First-principles data

Within PBEsol on HSE06 geometries, Ba substituting for Zr in monoclinic zirconium oxide (charge -1, spin 1/2, about C1 symmetry, nucleus: Zr with 7 O at 2.01 to 2.74 Å, 2.74 Å from the atom with the most spin) (remark: this charge is never the stable one; the isotropic part lacks core polarization) is found to have a ⁹¹Zr dipolar hyperfine term T (A∥ = a_iso + 2T) of 0.21 MHz.
F substituting for O complexed with Y substituting for Hf in hafnium zirconate (Pc, monoclinic) (polar orthorhombic phase, Hf and Zr in alternate (001) planes, charge +1, spin 1/2, on the O site with 2 Hf and 1 Zr at a mean 2.11 Å, about C1 symmetry, nucleus: Zr with 7 O at 2.05 to 2.24 Å, 2.17 Å from the atom with the most spin) was studied in PBEsol on HSE06 geometries (remark: a lower, rearranged state exists; the isotropic part lacks core polarization), where its ⁹¹Zr dipolar hyperfine term T (A∥ = a_iso + 2T) equals -0.31 MHz.
Within DD-PBE0 on HSE06 geometries, an oxygen–silicon divacancy in zircon-type ZrSiO₄ (charge -1, spin 1/2, about C1 symmetry, nucleus: Zr with 8 O at 2.07 to 2.28 Å, 2.07 Å from the atom with the most spin) (remark: this charge is never the stable one; the isotropic part lacks core polarization) is found to have a ⁹¹Zr dipolar hyperfine term T (A∥ = a_iso + 2T) of -2.98 MHz.
Within HSE06, Ge substituting for Al complexed with Zr substituting for Al in α-aluminium oxide (R3̄c, rhombohedral) (charge +1, spin 1/2, about C3 symmetry, nucleus: Zr with 6 O at 2.04 to 2.08 Å, part of the defect, 2.74 Å from the atom with the most spin) (remark: this charge is never the stable one; the isotropic part lacks core polarization) is found to have a ⁹¹Zr dipolar hyperfine term T (A∥ = a_iso + 2T) of -1.75 MHz.
Y substituting for La complexed with Zr substituting for La in hexagonal lanthanum(III) oxide (charge 0, spin 1/2, about Cs symmetry, nucleus: Zr with 5 O at 2.06 to 2.13 Å, part of the defect and with the most spin) was studied in PBEsol on HSE06 geometries (remark: this charge is never the stable one; the isotropic part lacks core polarization), where its ⁹¹Zr dipolar hyperfine term T (A∥ = a_iso + 2T) equals -6.48 MHz.
Within r2SCAN on HSE06 geometries, Ta substituting for Hf complexed with Zr substituting for Hf in ferroelectric orthorhombic hafnium dioxide (charge 0, spin 1/2, about C1 symmetry, nucleus: Zr with 7 O at 2.04 to 2.28 Å, part of the defect, 3.77 Å from the atom with the most spin) (remark: hardly checked against measurements for such a metal; the electron may be partly the host's own; the isotropic part lacks core polarization; in a test radical the isotropic part was over 25% off the all-electron value) is found to have a ⁹¹Zr dipolar hyperfine term T (A∥ = a_iso + 2T) of 0.97 MHz.
Within HSE06, Zr on C's site in C (Fd-3m) (charge +1, spin 1/2, about Cs symmetry, nucleus: Zr with 12 C at 1.90 to 2.65 Å, part of the defect, 1.9 Å from the atom with the most spin) (remark: the isotropic part lacks core polarization) is found to have a ⁹¹Zr dipolar hyperfine term T (A∥ = a_iso + 2T) of -31.4 MHz.